Simulation summary

Q: What does r2SCAN+D3(BJ) give for KNaYScSe4 [P2/m]?
A: The energy of formation is -1.9 eV per atom.

Task: estimate the SevenNet-l3i5 (machine-learned potential) result for Al4Ge2Sc3 [P-62m].
Answer: shear modulus (Hill average) 30.87 GPa, Young's modulus (Hill average) 82.15 GPa, elastic constant C11 116.9 GPa, elastic constant C12 60.06 GPa, elastic constant C13 60.69 GPa and elastic constant C33 131.5 GPa

Q: What does LDA give for In2PtRhTi2 [P-6m2]?
A: The density of states within about 0.2 eV of the Fermi level is 0.497 states/eV per atom.

Task: estimate the LDA result for HfPtSi [Imm2].
Answer: density of states within about 0.2 eV of the Fermi level 0.498 states/eV per atom and energy relative to the Pnma structure 66.80 meV/atom